Formula; Symmetry; Method; Result
BeThN2; P21; r2SCANh; volume 12.9 Å³ per atom
sodium lanthanum titanate(111); Pmc2_1; r2SCAN meta-GGA; surface energy 1.21 J/m²